Calculated properties

formula; symmetry; functional; result
Pr2Cr3Co14; R-3m; r2SCAN; local magnetic moment on Pr excluding 4f moments -0.19 Bohr magnetons
Ho5PdSb2; Pnma; r²SCAN+rVV10; local magnetic moment on Pd excluding 4f moments 0.03 Bohr magnetons
Sm2Co17H3; R-3m; r2SCAN; local magnetic moment on Sm excluding 4f moments -0.14 Bohr magnetons
Ba2TmReO6; Fm-3m; r2SCAN; "local magnetic moment on Re excluding 4f moments 0.92 Bohr magnetons; local magnetic moment on O excluding 4f moments 0.04 Bohr magnetons"
NdCoB5O10; P21/c; r²SCAN+U; local magnetic moment on Co excluding 4f moments 2.63 Bohr magnetons
Pr2Fe17C3; R-3m; r2SCAN; "local magnetic moment on Pr excluding 4f moments -0.13 Bohr magnetons; local magnetic moment on C excluding 4f moments -0.16 Bohr magnetons"
SmMn7O12; Im-3; r²SCAN+U; local magnetic moment on O excluding 4f moments -0.03 Bohr magnetons
Pm5Co2O12; C2/m; r²SCAN+U; local magnetic moment on Co excluding 4f moments 1.13 Bohr magnetons